DFT results

With TM, we obtain for ZrN (P-62m, no. 189) a formation energy of -1.54 eV per atom. Experiment gives ZrN (Fm-3m) a formation enthalpy of -87 kcal/mol (298 K). Calculations on CuAgHgGeSe3Te (P1) with PBEsol yield a formation energy of -0.16 eV per atom. With rVV10, we obtain for L12 Ni3Co (Pm-3m) a formation energy of 0.01 eV per atom. Calculations on Sn5Ge4Si3 (P3m1, no. 156) with r2SCAN+SOC yield a formation energy of 0.15 eV per atom. With r2SCAN+rVV10, we obtain for AgCuPbSiTe4 (I-4, no. 82) a formation energy of -0.11 eV per atom. Calculations on ZnSnSeO6 (P312) with PBEsol yield a formation energy of -1.11 eV per atom. Calculations on Cs3F2I (P-3m1) with WC yield a formation energy of -2.28 eV per atom. With RPA@PBEsol, we obtain for NiSi2 (P4/mmm, no. 123) (remark: doubtful: it includes the strain energy of another functional's geometry) a formation energy of -0.08 eV per atom. When NiSi2 (Fm-3m) is measured, the formation enthalpy is -20.85 kcal/mol, or -0.3014 eV/atom (298 K). Calculations on In2Ga5Sb7 (I-4m2, no. 119) with TM (remark: doubtful: it includes the strain energy of another functional's geometry) yield a formation energy of -0.05 eV per atom. Calculations on HfSi (F-43m, no. 216) with r2SCAN+SOC yield a formation energy of 0.46 eV per atom. In the lab, HfSi (Pnma) shows a formation enthalpy of -142.26 kJ/mol, or -0.73719 eV/atom. Calculations on HfZrLiZn (P4mm, no. 99) with LDA (remark: doubtful: it includes the strain energy of another functional's geometry) yield a formation energy of 0.06 eV per atom. Calculations on Pt2CuLi (Pmmm, no. 47) with TM yield a formation energy of -0.22 eV per atom. With PBEsol, we obtain for CrPb2 (I4/mmm, no. 139) (remark: not the ground state) a formation energy of 0.51 eV per atom. With PBEsol+SOC, we obtain for Ag3Cl2At (Imm2, no. 44) (remark: doubtful: it includes the strain energy of another functional's geometry) a formation energy of -0.23 eV per atom. Calculations on Nb3IrNi2 (P4/mmm, no. 123) with PBEsol yield a formation energy of -0.27 eV per atom. With PET-OMat-S (machine-learned potential), we obtain for Ti3Nb2AlRu6 (C2/m) a formation energy of -0.59 eV per atom. Calculations on BaPtH4 (Immm, no. 71) with r²SCAN yield a formation energy of -0.65 eV per atom. With TM, we obtain for LiKSO4 (I-4, no. 82) a formation energy of -1.94 eV per atom. Calculations on HgBeZnTe3 (P3m1, no. 156) with LDA yield a formation energy of -0.25 eV per atom. Calculations on RhNiMg2 (P4/mmm, no. 123) with HSE06 yield a formation energy of -0.44 eV per atom. With r²SCAN, we obtain for Sc3RhAl3Sn2 (P-62m) a formation energy of -0.78 eV per atom. With PBEsol, we obtain for ScCoPdIn (F-43m, no. 216) a formation energy of -0.52 eV per atom. With PBEsol, we obtain for BeMg3TeS3 (Cm, no. 8) a formation energy of -1.06 eV per atom. Calculations on Y2Zr2PbSb (Imma, no. 74) with r2SCAN+SOC (remark: doubtful: it includes the strain energy of another functional's geometry) yield a formation energy of -0.79 eV per atom. Calculations on IrZnGa (P-62m, no. 189) with r2SCAN-L (remark: doubtful: it includes the strain energy of another functional's geometry) yield a formation energy of -0.31 eV per atom. With HSE06, we obtain for Rh2CuSi (Fm-3m, no. 225) a formation energy of -0.72 eV per atom. Calculations on KLi2Bi (Pmmn, no. 59) with SevenNet-0 (machine-learned potential) yield a formation energy of -0.49 eV per atom. Calculations on beta-Ti3Au with OFR2 (remark: doubtful: it includes the strain energy of another functional's geometry) yield a formation energy of -0.38 eV per atom. Calculations on BaMnPF (P4/nmm, no. 129) with WC yield a formation energy of -2.00 eV per atom. Calculations on SnSc4Te7 (P-3m1, no. 164) with rVV10 yield a formation energy of -0.99 eV per atom. With PET-OMAD-S+D3(BJ) (machine-learned potential), we obtain for Cd4Zn2SeS3Te2 (C2) a formation energy of -0.51 eV per atom. Calculations on GaAl3P3Sb (Cm) with HSE06 yield a formation energy of -0.50 eV per atom.